1. Hf4GaSnN2 in P-6m2, #187: DFT-HSE06 near-Fermi-level density of states (DOS, window half-width ≈ 0.4 eV) 0.286 states/eV per atom
2. Zr3NbCu2 in P4/mmm: DFT-HSE06 near-Fermi-level density of states (DOS, window half-width ≈ 0.4 eV) 0.954 states/eV per atom